Simulation summary

1T-SiTe2 in P-3m1
functional: r2SCAN+rVV10
remark: doubtful
average DOS within approximately ±0.4 eV of the Fermi level: 0.351 states/eV per atom